Computed values

orthorhombic NH<sub>4</sub>At (Imm2) was studied in HSE, where its calculated band gap equals 3.9 eV. Within HSE, IrLiSe2 (R-3m, No. 166) (+3% biaxial strain in the (11-20) plane, other dimensions held) is found to have a calculated band gap of 1.7 eV. rhombohedral ordered Ga<sub>0.25</sub>In<sub>0.75</sub>N (R-3m) was studied in HSE, where its calculated band gap equals 1.3 eV. Within HISS+SOC, orthorhombic AlVO<sub>4</sub> (aluminum vanadium oxide) (Cmcm) is found to have a calculated band gap of 5.5 eV. Within DD-r2SCANH, orthorhombic Sr<sub>2</sub>ZnO<sub>3</sub> (strontium zinc oxide) (Immm) is found to have a calculated band gap of 4.6 eV. rhombohedral HfSeH<sub>2</sub> (R3m) was studied in HISS, where its calculated band gap equals 1.5 eV. monoclinic Na<sub>2</sub>AsInTe<sub>4</sub> (P2/m) was studied in GGA-PBEsol, where its calculated band gap equals 0.0 eV. tetragonal CdMg<sub>4</sub>S<sub>4</sub>Se (I-4m2) (-4.5% isotropic strain within the (110) plane) was studied in HLE17, where its calculated band gap equals 3.6 eV.